formula & space group & system & method & remark & bond length d of the most stretched F–F pair at a shear strain of 28% [Å] & bond length d of the most stretched F–F pair at a shear strain of 31.5% [Å] & bond length d of the most stretched F–F pair at a shear strain of 35% [Å] \\
\hline
BaF2 & Fm-3m & fluorite-type structure, in shear on (111) along [11-2], other stresses relaxed & DFT (r2SCAN) & past the first instability in r2SCAN & 3.351 & 3.373 & 3.437 \\